Computed values

DFT (PBEsol) run on Cs2RbCrF6 (Fm-3m) finished: largest spin moment on one atom = 2.499 μB, Poisson's ratio (Hill average) = 0.322, longitudinal speed of sound in a polycrystal = 3.562 km/s, transverse speed of sound in a polycrystal = 1.827 km/s, elastic Debye temperature = 228.6 K
DFT (PBEsol) run on YSc4AlN6 (Pm), neutral Al-on-Sc antisite (site 2 of 4), 24-atom cell, from the pure elements finished: defect formation energy = 2.03 eV
DFT (r2SCAN) run on (11-20)-oriented rhombohedral barium bismuth oxide surface, 9.3 Å film finished: calculated band gap = 0.78 eV
hybrid DFT (HSE06) run on (001)-oriented Zr2NiCu surface (P2_1/m), 11.9 Å film finished: work function = 2.91 eV
PET-MAD-S 1.6 (machine-learned potential) run on Ta3Ge2 (P4/mbm) finished: volume = 16.4 Å³/atom
DFT (r2SCAN) run on Ca6PtO8 (Fm-3m), neutral native O interstitial (O(i)), 30-atom cell finished: reflectance at 589 nm = 12.99 %, refractive index at 589 nm = 2.127, extinction coefficient at 589 nm = 0.000, refractive index at 193 nm = 1.662, extinction coefficient at 193 nm = 1.432
hybrid DFT (HSE06) run on δ-Pd2Al3, W substitutional on Al (WAl) (6-fold site), 1 in 18 finished: substitution energy = 4.85 eV
DFT-LDA run on cobalt digermanide (I4/mcm) finished: calculated band gap = 0.00 eV; vs experimental value: CoGe2 (phase not stated): band gap = 0 eV (metallic, no gap)
PET-OMat-S (machine-learned potential) run on ordered Ba0.125Sr0.125Ca0.75Se (Imm2) finished: energy of formation = -1.99 eV/atom
HISS run on BaMnRhP2 (I-4m2) finished: calculated band gap = 0.00 eV
r2SCAN+rVV10 run on MgNi4As2 (P42/mnm), (001) surface, 5.5 Å film finished: work function = 4.53 eV
PET-MAD-S 1.6 (machine-learned potential) run on (110)-oriented Mg3Au2In surface (Pmc2_1), 4.0 Å film finished: surface energy = 0.84 J/m2